formula  symmetry  system  method  result  measured
aragonite CaCO3  Pnma  -  DFT (r2SCAN)  density 2.97 g/cm³; energy above competing phases -223 meV/atom; cohesive energy 6.08 eV/atom  density = 2.9 g/cm³ (aragonite, specific gravity); CaCO3 (R-3c): cohesive energy = 2850 kJ/mol (standard enthalpy of atomization)
indium sulfide  No. 141  NM calculation  r2SCAN+rVV10  formation energy -0.8 eV per atom  In2S3 (I41/amd): formation enthalpy = -355.6 kJ/mol (298 K)
FeIn2Si  Cmcm  -  DFT (r2SCAN)  volume 21 Å³ per atom  -
La2NiO5  No. 7  -  r2SCAN+U  volume 13 Å³ per atom  -